DFT results

| Compound | Symmetry | System | Theory | Remark | Core-hole screening component of the germanium 2p XPS chemical shift vs. the defect-free crystal [eV] |
|---|---|---|---|---|---|
| alpha-quartz germanium(IV) oxide | P3$_{1}$21 | germanium–oxygen divacancy (VGe–VO), charge -2, atom: Ge with 4 O at 1.68 to 1.81 Å, 3.0 Å from the defect | r²SCAN ΔSCF | such values missed their lab check | -0.05 |